Relaxed structures from a DFT study of the Au vacancy at the 1/2⟨110⟩ 60° dislocation in Au (Fm-3m)

They can include metastable forms and reference structures, such as a clean host or a free molecule. Learned potentials proposed many of the starting structures, and made any amorphous part.

The defect in the dipole's cell (Au629), relaxed in PBEsol with the first 426 atoms held:
629
Lattice="43.9403 0 -0.7218 1.2405 28.2963 0.7132 0 0 8.6613" pbc="T T T"
Au 30.898 0.944 -0.379
Au 36.045 0.956 -0.277
Au 27.482 3.318 -0.309
Au 32.586 3.256 -0.284
Au 22.343 3.484 -0.265
Au 42.462 10.467 -0.264
Au 44.093 12.923 -0.321
Au 37.706 3.279 -0.156
Au 29.203 5.614 -0.243
Au 34.266 5.583 -0.192
Au 24.117 5.735 -0.234
Au 30.933 7.942 -0.177
Au 25.957 8.037 -0.189
Au 40.888 8.031 -0.162
Au 37.557 10.347 -0.157
Au 39.202 12.779 -0.186
Au 40.848 15.215 -0.201
Au 42.473 17.647 -0.219
Au 41.219 1.049 -0.068
Au 39.33 5.637 -0.109
Au 35.922 7.942 -0.146
Au 32.637 10.303 -0.128
Au 27.719 10.375 -0.126
Au 29.42 12.727 -0.066
Au 34.316 12.698 -0.105
Au 35.974 15.122 -0.09
Au 37.597 17.567 -0.061
Au 42.842 3.41 -0.025
Au 31.095 15.093 -0.016
Au 32.749 17.485 0.031
Au 39.181 20.022 -0.03
Au 34.386 19.933 0.081
Au 32.21 22.332 0.143
Au 37.485 22.38 0.122
Au 33.931 24.628 0.185
Au 3.418 10.666 0.269
Au 39.146 24.696 0.317
Au 30.442 26.945 0.264
Au 35.608 26.94 0.29
Au 1.867 8.208 0.388
Au 1.799 15.387 0.369
Au 40.818 26.998 0.543
Au 42.774 22.468 0.58
Au 0.494 5.775 0.713
Au 44.384 24.811 0.692
Au 2.457 1.239 0.805
Au 4.097 3.591 0.917
Au 33.466 0.942 1.093
Au 28.332 0.979 1.065
Au 7.662 1.351 1.085
Au 30.035 3.273 1.136
Au 35.143 3.259 1.212
Au 24.919 3.391 1.15
Au 19.751 3.582 1.217
Au 31.735 5.588 1.218
Au 26.666 5.664 1.198
Au 21.545 5.822 1.233
Au 5.761 5.899 1.224
Au 43.357 8.107 1.224
Au 40.011 10.398 1.245
Au 41.647 12.837 1.196
Au 43.294 15.285 1.17
Au 38.634 0.983 1.28
Au 9.334 3.659 1.262
Au 14.542 3.7 1.284
Au 36.798 5.597 1.295
Au 16.305 5.97 1.303
Au 33.429 7.931 1.283
Au 28.44 7.978 1.257
Au 38.409 7.977 1.301
Au 23.492 8.119 1.263
Au 18.646 8.322 1.307
Au 30.175 10.324 1.317
Au 35.1 10.313 1.308
Au 36.76 12.731 1.304
Au 38.409 15.168 1.304
Au 40.026 17.601 1.315
Au 41.597 20.023 1.274
Au 43.805 1.14 1.448
Au 40.27 3.332 1.357
Au 41.872 5.698 1.374
Au 11.007 5.981 1.366
Au 9.122 8.33 1.445
Au 13.89 8.419 1.369
Au 31.869 12.694 1.362
Au 33.537 15.089 1.395
Au 35.174 17.517 1.433
Au 10.721 10.801 1.496
Au 36.775 19.988 1.486
Au 4.005 22.616 1.545
Au 2.067 27.171 1.468
Au 5.866 10.718 1.619
Au 7.485 13.149 1.627
Au 9.132 15.587 1.625
Au 32.012 19.907 1.557
Au 7.477 20.34 1.625
Au 34.857 22.341 1.558
Au 31.326 24.63 1.641
Au 5.604 24.982 1.56
Au 7.237 27.334 1.633
Au 4.296 8.295 1.67
Au 4.246 15.476 1.737
Au 5.88 17.917 1.686
Au 2.531 20.204 1.712
Au 40.108 22.419 1.679
Au 36.535 24.66 1.654
Au 33.023 26.926 1.703
Au 0.971 10.565 1.813
Au 2.598 13.026 1.765
Au 0.98 17.745 1.847
Au 38.207 26.967 1.826
Au 41.772 24.726 1.986
Au 43.414 27.073 2.108
Au 1.488 3.501 2.22
Au 3.093 5.848 2.314
Au 5.052 1.319 2.366
Au 30.898 0.944 2.508
Au 36.045 0.956 2.61
Au 10.262 1.38 2.627
Au 27.482 3.318 2.578
Au 32.586 3.256 2.603
Au 22.343 3.484 2.622
Au 6.723 3.623 2.591
Au 29.203 5.614 2.644
Au 42.462 10.467 2.623
Au 44.093 12.923 2.566
Au 44.024 20.101 2.555
Au 37.706 3.279 2.731
Au 11.938 3.695 2.737
Au 17.148 3.66 2.698
Au 34.266 5.583 2.695
Au 24.117 5.735 2.653
Au 18.942 5.908 2.709
Au 30.933 7.942 2.711
Au 35.922 7.942 2.741
Au 25.957 8.037 2.698
Au 40.888 8.031 2.725
Au 21.054 8.219 2.725
Au 37.557 10.347 2.73
Au 39.202 12.779 2.701
Au 40.848 15.215 2.687
Au 42.473 17.647 2.668
Au 41.219 1.049 2.819
Au 39.33 5.637 2.779
Au 8.383 5.939 2.796
Au 13.651 5.997 2.784
Au 11.514 8.386 2.846
Au 16.263 8.397 2.781
Au 32.637 10.303 2.759
Au 27.719 10.375 2.761
Au 29.42 12.727 2.821
Au 34.316 12.698 2.782
Au 35.974 15.122 2.797
Au 37.597 17.567 2.826
Au 42.842 3.41 2.863
Au 13.146 10.839 2.897
Au 31.095 15.093 2.871
Au 32.749 17.485 2.918
Au 39.181 20.022 2.857
Au 1.439 22.538 2.922
Au 3.031 24.902 2.941
Au 6.713 8.3 2.967
Au 8.297 10.752 2.992
Au 9.92 13.196 3.019
Au 34.386 19.933 2.969
Au 32.21 22.332 3.03
Au 37.485 22.38 3.009
Au 6.548 22.679 3.028
Au 4.653 27.264 2.984
Au 5.044 13.1 3.134
Au 6.69 15.538 3.118
Au 8.333 17.971 3.086
Au 4.998 20.283 3.091
Au 33.931 24.628 3.072
Au 8.168 25.039 3.072
Au 3.418 10.666 3.156
Au 3.428 17.845 3.199
Au 39.146 24.696 3.204
Au 30.442 26.945 3.151
Au 35.608 26.94 3.177
Au 9.827 27.364 3.191
Au 1.867 8.208 3.275
Au 1.799 15.387 3.256
Au 40.818 26.998 3.43
Au 42.774 22.468 3.467
Au 0.494 5.775 3.6
Au 44.384 24.811 3.579
Au 2.457 1.239 3.692
Au 4.097 3.591 3.804
Au 33.466 0.942 3.98
Au 28.332 0.979 3.952
Au 7.662 1.351 3.972
Au 30.035 3.273 4.023
Au 24.919 3.391 4.037
Au 35.143 3.259 4.099
Au 19.751 3.582 4.104
Au 9.334 3.659 4.149
Au 31.735 5.588 4.105
Au 26.666 5.664 4.085
Au 21.545 5.822 4.12
Au 5.761 5.899 4.111
Au 28.44 7.978 4.144
Au 43.357 8.107 4.111
Au 40.011 10.398 4.132
Au 41.647 12.837 4.083
Au 43.294 15.285 4.057
Au 38.634 0.983 4.167
Au 40.27 3.332 4.244
Au 14.542 3.7 4.171
Au 36.798 5.597 4.182
Au 16.305 5.97 4.191
Au 33.429 7.931 4.17
Au 38.409 7.977 4.188
Au 23.492 8.119 4.15
Au 18.646 8.322 4.194
Au 30.175 10.324 4.204
Au 35.1 10.313 4.195
Au 31.869 12.694 4.249
Au 36.76 12.731 4.191
Au 38.409 15.168 4.191
Au 40.026 17.601 4.202
Au 41.597 20.023 4.161
Au 43.805 1.14 4.335
Au 41.872 5.698 4.261
Au 11.007 5.981 4.253
Au 9.122 8.33 4.332
Au 13.89 8.419 4.257
Au 33.537 15.089 4.282
Au 35.174 17.517 4.32
Au 10.721 10.801 4.383
Au 32.012 19.907 4.444
Au 36.775 19.988 4.373
Au 34.857 22.341 4.445
Au 4.005 22.616 4.433
Au 5.604 24.982 4.447
Au 2.067 27.171 4.355
Au 5.866 10.718 4.506
Au 7.485 13.149 4.514
Au 9.132 15.587 4.512
Au 7.477 20.34 4.512
Au 31.326 24.63 4.528
Au 36.535 24.66 4.541
Au 7.237 27.334 4.52
Au 4.296 8.295 4.557
Au 4.246 15.476 4.624
Au 5.88 17.917 4.573
Au 2.531 20.204 4.599
Au 40.108 22.419 4.566
Au 33.023 26.926 4.59
Au 0.971 10.565 4.7
Au 2.598 13.026 4.652
Au 0.98 17.745 4.734
Au 38.207 26.968 4.713
Au 41.772 24.726 4.873
Au 43.414 27.073 4.996
Au 1.488 3.501 5.107
Au 3.093 5.848 5.201
Au 5.052 1.319 5.253
Au 30.898 0.944 5.395
Au 44.024 20.101 5.442
Au 36.045 0.956 5.497
Au 10.262 1.38 5.514
Au 27.482 3.318 5.465
Au 32.586 3.256 5.49
Au 22.343 3.484 5.51
Au 6.723 3.623 5.478
Au 29.203 5.614 5.531
Au 24.117 5.735 5.54
Au 42.462 10.467 5.51
Au 44.093 12.923 5.453
Au 37.706 3.279 5.618
Au 11.938 3.695 5.624
Au 17.148 3.66 5.586
Au 34.266 5.583 5.582
Au 18.942 5.908 5.596
Au 30.933 7.942 5.598
Au 35.922 7.942 5.628
Au 25.957 8.037 5.586
Au 40.888 8.031 5.612
Au 21.054 8.219 5.612
Au 32.637 10.303 5.647
Au 37.557 10.347 5.617
Au 27.719 10.375 5.648
Au 39.202 12.779 5.588
Au 40.848 15.215 5.574
Au 42.473 17.647 5.555
Au 41.219 1.049 5.706
Au 39.33 5.637 5.666
Au 8.383 5.94 5.683
Au 13.651 5.997 5.671
Au 11.514 8.386 5.733
Au 16.263 8.397 5.668
Au 29.42 12.727 5.709
Au 34.316 12.698 5.669
Au 35.974 15.122 5.685
Au 37.597 17.567 5.713
Au 39.181 20.022 5.744
Au 42.842 3.41 5.75
Au 13.145 10.839 5.784
Au 31.095 15.093 5.758
Au 32.749 17.485 5.805
Au 1.439 22.538 5.809
Au 3.031 24.902 5.828
Au 6.713 8.3 5.855
Au 8.297 10.752 5.879
Au 9.92 13.196 5.906
Au 34.386 19.933 5.856
Au 32.21 22.332 5.917
Au 37.485 22.38 5.896
Au 6.548 22.679 5.916
Au 4.653 27.264 5.871
Au 3.418 10.666 6.043
Au 5.044 13.1 6.021
Au 6.69 15.538 6.005
Au 8.333 17.971 5.973
Au 4.998 20.283 5.978
Au 33.931 24.628 5.959
Au 8.168 25.039 5.959
Au 30.442 26.945 6.038
Au 1.799 15.387 6.143
Au 3.428 17.845 6.086
Au 39.146 24.696 6.091
Au 35.608 26.94 6.064
Au 9.827 27.364 6.078
Au 1.867 8.208 6.162
Au 40.818 26.998 6.317
Au 42.774 22.468 6.354
Au 0.494 5.775 6.487
Au 44.384 24.811 6.466
Au 2.457 1.239 6.579
Au 4.097 3.591 6.692
Au 28.332 0.979 6.839
Au 33.466 0.942 6.867
Au 7.662 1.351 6.859
Au 30.035 3.273 6.91
Au 24.919 3.391 6.925
Au 43.294 15.285 6.944
Au 35.143 3.259 6.987
Au 19.751 3.582 6.991
Au 9.334 3.659 7.037
Au 31.735 5.588 6.992
Au 26.666 5.664 6.973
Au 21.545 5.822 7.007
Au 5.761 5.899 6.998
Au 28.44 7.978 7.031
Au 23.492 8.119 7.038
Au 43.357 8.107 6.999
Au 40.011 10.398 7.019
Au 41.647 12.837 6.971
Au 41.597 20.023 7.048
Au 38.634 0.983 7.053
Au 40.27 3.332 7.131
Au 14.542 3.7 7.058
Au 36.798 5.597 7.069
Au 41.872 5.698 7.149
Au 11.007 5.981 7.14
Au 16.305 5.97 7.078
Au 33.429 7.931 7.057
Au 38.409 7.977 7.075
Au 18.646 8.322 7.081
Au 13.89 8.419 7.144
Au 30.175 10.324 7.091
Au 35.1 10.313 7.083
Au 31.869 12.694 7.136
Au 36.76 12.731 7.079
Au 38.409 15.168 7.079
Au 40.026 17.601 7.09
Au 43.805 1.14 7.223
Au 9.122 8.33 7.219
Au 33.537 15.089 7.17
Au 35.174 17.517 7.208
Au 2.067 27.171 7.242
Au 10.721 10.801 7.27
Au 32.012 19.907 7.332
Au 36.775 19.988 7.26
Au 34.857 22.341 7.333
Au 4.005 22.616 7.32
Au 5.604 24.982 7.334
Au 4.296 8.295 7.444
Au 5.866 10.718 7.393
Au 7.485 13.149 7.402
Au 9.132 15.587 7.399
Au 7.477 20.34 7.399
Au 31.326 24.63 7.415
Au 36.535 24.66 7.429
Au 7.237 27.334 7.407
Au 2.598 13.026 7.539
Au 4.246 15.476 7.511
Au 5.88 17.917 7.461
Au 2.531 20.204 7.486
Au 40.108 22.419 7.454
Au 33.023 26.926 7.478
Au 0.971 10.565 7.586
Au 0.98 17.745 7.621
Au 38.207 26.967 7.601
Au 41.772 24.726 7.76
Au 43.414 27.073 7.883
Au 1.488 3.502 7.994
Au 5.052 1.319 8.14
Au 3.093 5.848 8.088
Au 44.024 20.101 8.33
Au 10.262 1.38 8.401
Au 6.723 3.623 8.365
Au 11.938 3.695 8.511
Au 17.148 3.66 8.472
Au 18.942 5.908 8.483
Au 21.054 8.219 8.499
Au 8.383 5.939 8.569
Au 13.651 5.997 8.558
Au 11.514 8.386 8.62
Au 16.263 8.397 8.555
Au 6.713 8.3 8.741
Au 13.146 10.839 8.671
Au 1.439 22.538 8.695
Au 3.031 24.902 8.715
Au 8.297 10.752 8.766
Au 9.92 13.196 8.793
Au 6.548 22.679 8.802
Au 8.168 25.039 8.846
Au 4.653 27.264 8.757
Au 5.044 13.1 8.908
Au 6.69 15.538 8.892
Au 8.333 17.971 8.86
Au 4.998 20.283 8.865
Au 3.428 17.845 8.973
Au 9.827 27.364 8.965
Au 25.763 1.048 -0.357
Au 20.596 1.244 -0.284
Au 24.537 12.898 -0.035
Au 26.212 15.233 0.037
Au 21.347 15.48 0.079
Au 27.891 17.573 0.102
Au 29.631 19.941 0.147
Au 23.039 17.806 0.152
Au 24.814 20.13 0.207
Au 26.911 22.433 0.222
Au 28.714 24.677 0.231
Au 21.724 22.577 0.275
Au 23.523 24.862 0.308
Au 18.405 24.996 0.346
Au 25.271 27.099 0.329
Au 20.109 27.285 0.398
Au 23.18 1.142 1.12
Au 18.012 1.331 1.193
Au 12.85 1.398 1.219
Au 25.274 10.456 1.324
Au 20.419 10.677 1.358
Au 15.575 10.834 1.418
Au 26.975 12.798 1.393
Au 22.106 13.02 1.427
Au 12.358 13.237 1.534
Au 17.243 13.209 1.474
Au 28.651 15.144 1.457
Au 23.778 15.352 1.502
Au 18.921 15.578 1.533
Au 30.318 17.504 1.513
Au 14.027 15.641 1.566
Au 25.466 17.682 1.574
Au 10.794 18.011 1.618
Au 15.732 18.02 1.605
Au 20.605 17.962 1.578
Au 27.237 20.022 1.622
Au 22.343 20.229 1.641
Au 12.469 20.397 1.637
Au 17.507 20.358 1.632
Au 29.551 22.366 1.627
Au 9.083 22.724 1.624
Au 24.3 22.516 1.694
Au 19.233 22.627 1.698
Au 14.157 22.737 1.7
Au 26.107 24.757 1.714
Au 10.735 25.063 1.704
Au 27.855 27.003 1.735
Au 20.948 24.938 1.775
Au 15.851 25.048 1.787
Au 22.683 27.197 1.812
Au 12.411 27.38 1.827
Au 17.546 27.346 1.86
Au 25.761 1.047 2.53
Au 20.596 1.245 2.603
Au 15.431 1.385 2.659
Au 22.841 10.56 2.779
Au 17.999 10.776 2.828
Au 24.538 12.899 2.851
Au 19.677 13.13 2.892
Au 14.799 13.242 2.944
Au 26.212 15.234 2.925
Au 21.349 15.47 2.965
Au 11.578 15.627 3.033
Au 16.475 15.616 2.992
Au 27.89 17.575 2.99
Au 23.034 17.807 3.034
Au 18.181 17.979 3.046
Au 29.633 19.94 3.032
Au 13.262 18.027 3.052
Au 24.824 20.131 3.095
Au 19.93 20.301 3.061
Au 9.966 20.38 3.066
Au 14.967 20.388 3.097
Au 26.911 22.433 3.108
Au 11.62 22.741 3.111
Au 28.715 24.677 3.118
Au 21.747 22.593 3.154
Au 16.7 22.704 3.156
Au 23.521 24.857 3.195
Au 18.399 25.009 3.237
Au 13.296 25.066 3.204
Au 25.269 27.096 3.216
Au 20.11 27.287 3.285
Au 14.981 27.378 3.303
Au 23.182 1.142 4.007
Au 18.013 1.33 4.081
Au 12.85 1.398 4.106
Au 25.273 10.455 4.211
Au 20.418 10.674 4.245
Au 15.573 10.833 4.304
Au 26.975 12.797 4.279
Au 22.109 13.007 4.314
Au 28.651 15.144 4.344
Au 12.357 13.236 4.421
Au 17.241 13.203 4.36
Au 23.778 15.352 4.389
Au 18.916 15.561 4.424
Au 30.319 17.504 4.4
Au 14.026 15.638 4.452
Au 25.461 17.685 4.461
Au 20.613 17.91 4.494
Au 10.795 18.01 4.505
Au 15.726 18.013 4.495
Au 27.247 20.023 4.51
Au 12.456 20.396 4.525
Au 17.468 20.357 4.548
Au 29.549 22.365 4.514
Au 9.082 22.723 4.512
Au 22.375 20.227 4.557
Au 24.312 22.52 4.586
Au 14.16 22.736 4.587
Au 19.222 22.653 4.611
Au 26.113 24.76 4.601
Au 10.734 25.063 4.591
Au 27.858 27.005 4.622
Au 20.954 24.94 4.663
Au 15.853 25.046 4.674
Au 22.685 27.199 4.699
Au 12.41 27.38 4.713
Au 17.541 27.355 4.749
Au 25.761 1.047 5.417
Au 20.596 1.244 5.49
Au 15.431 1.385 5.55
Au 22.841 10.557 5.669
Au 17.998 10.774 5.716
Au 24.538 12.899 5.739
Au 19.677 13.124 5.781
Au 14.8 13.242 5.831
Au 26.212 15.234 5.811
Au 21.351 15.461 5.848
Au 11.577 15.628 5.921
Au 16.476 15.617 5.881
Au 27.89 17.575 5.875
Au 23.035 17.807 5.931
Au 13.261 18.028 5.941
Au 18.182 17.98 5.947
Au 29.633 19.941 5.924
Au 24.824 20.13 5.98
Au 9.965 20.38 5.957
Au 14.964 20.389 5.98
Au 26.912 22.432 5.998
Au 11.619 22.742 5.997
Au 28.715 24.677 6.005
Au 19.929 20.305 6.055
Au 21.747 22.594 6.057
Au 16.701 22.704 6.055
Au 23.52 24.856 6.083
Au 18.402 25.003 6.121
Au 13.296 25.066 6.09
Au 25.269 27.095 6.103
Au 20.11 27.284 6.174
Au 14.98 27.378 6.19
Au 23.18 1.141 6.894
Au 18.012 1.331 6.968
Au 12.85 1.397 6.992
Au 25.274 10.456 7.098
Au 20.419 10.674 7.133
Au 15.574 10.834 7.191
Au 26.975 12.798 7.167
Au 22.106 13.016 7.203
Au 17.242 13.207 7.248
Au 28.651 15.144 7.23
Au 12.358 13.238 7.308
Au 23.778 15.351 7.277
Au 14.028 15.642 7.34
Au 18.919 15.571 7.314
Au 30.318 17.504 7.286
Au 25.466 17.682 7.348
Au 20.608 17.938 7.401
Au 10.794 18.012 7.393
Au 15.731 18.021 7.386
Au 27.237 20.022 7.398
Au 12.469 20.397 7.412
Au 29.551 22.366 7.402
Au 9.083 22.723 7.399
Au 22.338 20.229 7.476
Au 17.499 20.358 7.461
Au 24.303 22.517 7.477
Au 19.236 22.609 7.532
Au 14.158 22.737 7.474
Au 26.109 24.758 7.488
Au 10.735 25.063 7.479
Au 27.856 27.003 7.509
Au 20.946 24.933 7.553
Au 15.851 25.048 7.561
Au 22.682 27.196 7.585
Au 17.546 27.345 7.635
Au 12.41 27.38 7.6
Au 15.432 1.383 8.435
Au 22.841 10.561 8.555
Au 17.999 10.777 8.603
Au 19.677 13.132 8.667
Au 14.798 13.239 8.718
Au 11.578 15.628 8.808
Au 16.473 15.614 8.767
Au 13.263 18.029 8.827
Au 18.196 18.007 8.827
Au 9.968 20.38 8.843
Au 14.978 20.39 8.87
Au 11.62 22.741 8.884
Au 16.699 22.707 8.936
Au 13.296 25.067 8.977
Au 14.981 27.379 9.077

The defect in the perfect supercell (Au242), relaxed in PBEsol with the first 36 atoms held:
242
Lattice="22.5026 0 1.4436 12.5015 21.2157 1.4436 0 0 8.6613" pbc="T T T"
Au 7.501 7.072 1.444
Au 9.168 9.429 1.444
Au 8.334 4.715 2.887
Au 10.001 7.072 2.887
Au 6.667 9.429 2.887
Au 11.668 9.429 2.887
Au 18.336 11.787 2.887
Au 23.336 11.787 2.887
Au 20.002 14.144 2.887
Au 21.669 16.501 2.887
Au 7.501 7.072 4.331
Au 9.168 9.429 4.331
Au 20.836 11.787 4.331
Au 22.503 14.144 4.331
Au 8.334 4.715 5.774
Au 10.001 7.072 5.774
Au 6.667 9.429 5.774
Au 11.668 9.429 5.774
Au 18.336 11.787 5.774
Au 23.336 11.787 5.774
Au 20.002 14.144 5.774
Au 21.669 16.501 5.774
Au 7.501 7.072 7.218
Au 9.168 9.429 7.218
Au 20.836 11.787 7.218
Au 22.503 14.144 7.218
Au 8.334 4.715 8.661
Au 10.001 7.072 8.661
Au 6.667 9.429 8.661
Au 11.668 9.429 8.661
Au 18.336 11.787 8.661
Au 23.336 11.787 8.661
Au 20.002 14.144 8.661
Au 21.669 16.501 8.661
Au 20.836 11.787 10.105
Au 22.503 14.144 10.105
Au 5.831 4.712 1.448
Au 10.837 4.713 1.448
Au 12.504 7.07 1.448
Au 14.169 9.431 1.449
Au 10.833 11.792 1.449
Au 15.835 11.785 1.449
Au 2.493 0.001 1.456
Au 7.503 0 1.454
Au 12.501 0 1.456
Au 17.526 -0.002 1.466
Au 22.482 0.002 1.463
Au 19.18 2.335 1.464
Au 4.159 2.355 1.455
Au 9.168 2.357 1.45
Au 14.184 2.352 1.457
Au 15.845 4.703 1.456
Au 17.502 7.072 1.454
Au 12.502 14.144 1.455
Au 14.16 16.513 1.459
Au 4.993 -0.001 2.898
Au 10.004 0 2.9
Au 15.013 -0.002 2.901
Au 1.649 2.347 2.907
Au 16.69 2.341 2.91
Au 21.663 2.343 2.914
Au 6.664 2.356 2.896
Au 11.675 2.356 2.896
Au 3.328 4.708 2.896
Au 13.341 4.71 2.895
Au 18.342 4.704 2.899
Au 23.332 4.707 2.902
Au 4.999 7.069 2.89
Au 15.005 7.067 2.895
Au 20.003 7.06 2.898
Au 25.001 7.069 2.893
Au 16.67 9.427 2.896
Au 21.668 9.426 2.892
Au 26.669 9.429 2.889
Au 8.336 11.791 2.892
Au 13.334 11.789 2.897
Au 28.338 11.789 2.89
Au 14.999 14.149 2.896
Au 25.004 14.146 2.891
Au 10 14.156 2.899
Au 30.006 14.15 2.896
Au 11.663 16.512 2.901
Au 16.664 16.506 2.897
Au 26.674 16.504 2.897
Au 31.67 16.516 2.904
Au 13.315 18.874 2.91
Au 18.331 18.86 2.896
Au 23.342 18.859 2.897
Au 28.349 18.862 2.905
Au 33.33 18.881 2.909
Au 20.004 0.001 2.971
Au 2.481 0 4.346
Au 7.498 0 4.34
Au 12.515 0 4.344
Au 4.156 2.353 4.342
Au 9.17 2.357 4.337
Au 14.179 2.354 4.344
Au 5.83 4.711 4.335
Au 10.838 4.713 4.335
Au 15.844 4.704 4.343
Au 12.504 7.069 4.334
Au 17.506 7.059 4.341
Au 22.499 7.062 4.339
Au 14.17 9.428 4.337
Au 19.169 9.424 4.336
Au 24.167 9.427 4.333
Au 10.834 11.793 4.337
Au 15.834 11.788 4.336
Au 25.837 11.787 4.333
Au 17.499 14.146 4.335
Au 27.506 14.147 4.338
Au 12.497 14.157 4.343
Au 14.16 16.512 4.345
Au 19.167 16.503 4.335
Au 24.173 16.503 4.337
Au 29.176 16.509 4.346
Au 15.826 18.862 4.344
Au 20.837 18.859 4.337
Au 25.847 18.861 4.345
Au 17.553 0 4.378
Au 22.456 0 4.375
Au 19.187 2.308 4.375
Au 20.834 4.69 4.35
Au 30.849 18.873 4.36
Au 4.991 0 5.786
Au 10.008 0 5.783
Au 15.024 0.001 5.792
Au 1.648 2.348 5.785
Au 16.686 2.343 5.792
Au 21.634 2.301 5.793
Au 6.665 2.356 5.781
Au 11.674 2.356 5.784
Au 3.327 4.709 5.783
Au 13.341 4.711 5.784
Au 18.345 4.689 5.79
Au 23.333 4.708 5.787
Au 4.998 7.069 5.777
Au 15.006 7.066 5.783
Au 20.003 7.058 5.784
Au 25.003 7.072 5.78
Au 16.671 9.425 5.781
Au 21.667 9.424 5.778
Au 26.671 9.431 5.776
Au 8.336 11.792 5.779
Au 13.333 11.791 5.782
Au 28.34 11.791 5.777
Au 25.006 14.147 5.778
Au 10.002 14.159 5.786
Au 14.998 14.15 5.784
Au 30.009 14.155 5.784
Au 11.66 16.527 5.791
Au 16.664 16.505 5.784
Au 26.678 16.508 5.785
Au 31.674 16.527 5.797
Au 13.32 18.873 5.795
Au 18.332 18.86 5.784
Au 23.34 18.859 5.784
Au 28.359 18.869 5.796
Au 33.321 18.911 5.823
Au 2.492 0.002 7.237
Au 7.502 0 7.224
Au 12.513 0.001 7.231
Au 17.552 0 7.216
Au 22.455 0.001 7.212
Au 19.188 2.304 7.211
Au 4.159 2.355 7.227
Au 9.169 2.357 7.224
Au 14.18 2.354 7.233
Au 5.831 4.713 7.222
Au 10.837 4.713 7.222
Au 15.844 4.704 7.232
Au 20.834 4.689 7.227
Au 12.504 7.069 7.222
Au 17.507 7.059 7.227
Au 22.498 7.061 7.226
Au 14.17 9.428 7.223
Au 19.17 9.423 7.222
Au 24.166 9.425 7.221
Au 10.835 11.793 7.223
Au 15.834 11.788 7.223
Au 25.835 11.785 7.22
Au 17.499 14.146 7.223
Au 27.504 14.144 7.224
Au 12.498 14.158 7.229
Au 14.161 16.512 7.233
Au 19.166 16.503 7.222
Au 24.174 16.505 7.223
Au 29.175 16.508 7.232
Au 15.827 18.862 7.233
Au 20.836 18.859 7.225
Au 25.85 18.863 7.23
Au 30.875 18.915 7.24
Au 20.004 0 8.623
Au 5.005 0.001 8.673
Au 10.003 0 8.669
Au 15.013 -0.001 8.682
Au 16.691 2.342 8.676
Au 21.66 2.343 8.672
Au 1.657 2.354 8.676
Au 6.664 2.357 8.668
Au 11.675 2.356 8.671
Au 3.33 4.712 8.67
Au 13.341 4.71 8.671
Au 18.343 4.703 8.68
Au 23.332 4.707 8.673
Au 5 7.07 8.664
Au 15.005 7.067 8.67
Au 20.004 7.06 8.671
Au 25.001 7.07 8.667
Au 16.67 9.427 8.665
Au 21.668 9.425 8.665
Au 26.669 9.43 8.663
Au 8.336 11.79 8.665
Au 13.334 11.789 8.666
Au 28.34 11.79 8.664
Au 14.999 14.149 8.672
Au 25.005 14.147 8.665
Au 10.001 14.156 8.672
Au 30.008 14.154 8.671
Au 11.663 16.513 8.682
Au 16.663 16.506 8.672
Au 26.677 16.508 8.671
Au 31.674 16.526 8.674
Au 13.316 18.875 8.677
Au 18.331 18.86 8.672
Au 23.342 18.86 8.669
Au 28.358 18.869 8.674
Au 33.322 18.909 8.658
Au 20.838 4.7 10.12
Au 22.501 7.066 10.114
Au 19.17 9.424 10.11
Au 24.168 9.428 10.108
Au 25.837 11.788 10.107
Au 17.499 14.146 10.11
Au 27.506 14.147 10.111
Au 19.167 16.503 10.109
Au 24.173 16.504 10.11
Au 29.176 16.509 10.117
Au 15.822 18.864 10.12
Au 20.838 18.859 10.111
Au 25.848 18.861 10.117
Au 30.847 18.874 10.118
